First-principles data

WTa₅N₆ (C2/m) by DFT-LDA -> density of states within about 0.4 eV of the Fermi level 0.301 states/eV per atom
Al4ZrC4 (P-3m1), +2% uniaxial strain along [1-100], other dimensions held by GGA-PBE -> density of states within about 0.4 eV of the Fermi level 0.121 states/eV per atom, energy relative to the unstrained cell 4.898 meV/atom, uniaxial stress, positive in tension 6.555 GPa
ZrNi₆Si₆ (P6/mmm), +1.5% uniaxial strain parallel to [0001] by GGA-PBEsol -> density of states within about 0.4 eV of the Fermi level 0.589 states/eV per atom, energy relative to the unstrained cell 3.411 meV/atom, uniaxial stress, positive in tension 5.750 GPa
Ti₆Co₃Al₇ (Pmm2), +1.2% shear, axes [100] and [010] by GGA-PBE -> density of states within about 0.4 eV of the Fermi level 0.916 states/eV per atom, spin polarisation near the Fermi level 1.47 %, largest spin moment on one atom 0.335 μB, energy relative to the unstrained cell 0.672 meV/atom, shear stress 1.215 GPa